Calculated properties

According to r²SCAN+U, Mn4Fe6O12Se [I-43m] has a maximum atomic magnetic moment μ<sub>max</sub> of 4.04 μB, a magnetization of 0.00 T and a FM stabilisation energy against the most favourable competing order of -236 meV per magnetic atom.

According to r²SCAN, Co<sub>3</sub>Na<sub>2</sub>S<sub>4</sub> [No. 8] has a maximum atomic magnetic moment μ<sub>max</sub> of 2.20 μB, a magnetization of 0.20 T and a FM stabilisation energy against the most favourable competing order of -49 meV per magnetic atom.

At the r²SCAN+U+rVV10 level, W<sub>2</sub>I<sub>3</sub>Br<sub>3</sub> [No. 189] shows a maximum atomic magnetic moment μ<sub>max</sub> of 2.03 μB, a magnetization of 0.00 T and a FM stabilisation energy against the most favourable competing order of -1553.4 meV per magnetic atom.

According to r²SCAN+U, Na2MgMn2O6 [R-3] has a maximum atomic magnetic moment μ<sub>max</sub> of 2.67 μB, a magnetization of 0.58 T and a FM stabilisation energy against the most favourable competing order of 0.0 meV per magnetic atom.

According to r²SCAN+rVV10, Ru<sub>2</sub>Br<sub>3</sub>Cl<sub>12</sub> [No. 2] (remark: the magnetic order is undecided) has a maximum atomic magnetic moment μ<sub>max</sub> of 1.39 μB, a magnetization of 0.12 T, a spin polarization ratio at the Fermi energy (absolute value) of 100 % and a FM stabilisation energy against the most favourable competing order of 2 meV per magnetic atom.

At the r²SCAN+rVV10 level, Fe<sub>2</sub>AgCsTe<sub>4</sub> [No. 3] shows a maximum atomic magnetic moment μ<sub>max</sub> of 3.40 μB, a magnetization of 0.00 T and a FM stabilisation energy against the most favourable competing order of -302 meV per magnetic atom.

According to r²SCAN+U, CrAlY<sub>2</sub>O<sub>6</sub> [No. 14] (remark: the magnetic order is undecided) has a maximum atomic magnetic moment μ<sub>max</sub> of 2.40 μB, a magnetization of 0.00 T and a FM stabilisation energy against the most favourable competing order of 0.0 meV per magnetic atom.

According to PBE+U, NiReF6 [R-3] has a maximum atomic magnetic moment μ<sub>max</sub> of 1.75 μB, a magnetization of 0.11 T and a FM stabilisation energy against the most favourable competing order of -28 meV per magnetic atom.